Simulation summary

GaMe3 adsorbed on α-cristobalite SiO2(101) with 4.9 single silanols per nm² (coverage 0.61 per nm², intact) was studied in r2SCAN+rVV10 (remark: this method missed its lab check), where its adsorption energy, negative when adsorption is favourable equals -0.81 eV.